DFT results

Within r2SCAN, an O atom (bonded to 1 In, 1 Ga and 1 Zn at 1.80 to 2.11 Å) in amorphous InGaZnO4 of low density (4.75 g/cm³) (defect-free, quenched sample 2) (remark: such values missed their lab check; a learned potential made the glass; the sign means little, as η is near 1) is found to have a quadrupole coupling C_Q of ¹⁷O of 4.17 MHz and a field-gradient asymmetry η of 0.91.